DFT results

r2SCAN meta-GGA predicts that Zr2BeSiS [P-6m2] has a K0 of 137 GPa.